CoCu2Sb8 (space group P-1); PBEsol; near-Fermi-level density of states (DOS, window half-width ≈ 0.4 eV) 0.438 states/eV per atom
PtNiSi2 (space group Pm); LAK; near-Fermi-level density of states (DOS, window half-width ≈ 0.4 eV) 0.271 states/eV per atom
TiCoSi (space group Pnma), uniaxial strain ∥ [100]: +1%; LAK; near-Fermi-level density of states (DOS, window half-width ≈ 0.4 eV) 0.674 states/eV per atom
La2ScTe (space group Cmme); r2SCAN; near-Fermi-level density of states (DOS, window half-width ≈ 0.4 eV) 1.192 states/eV per atom
Ta6TiV3Ag2 (space group I4mm); r2SCAN (remark: doubtful); near-Fermi-level density of states (DOS, window half-width ≈ 0.4 eV) 1.121 states/eV per atom
Mn5B6 (space group Cmmm), NM calculation; PBEsol; near-Fermi-level density of states (DOS, window half-width ≈ 0.4 eV) 1.068 states/eV per atom; energy referenced to the solution from a ferromagnetic initial guess 114.4 meV per Mn atom
Ir2Ni (space group Pnma); vdW-DF-C09; near-Fermi-level density of states (DOS, window half-width ≈ 0.4 eV) 1.379 states/eV per atom
Ti6Mo7 (space group R-3m), on the lattice of Ti6Cr7; r2SCAN; near-Fermi-level density of states (DOS, window half-width ≈ 0.4 eV) 0.734 states/eV per atom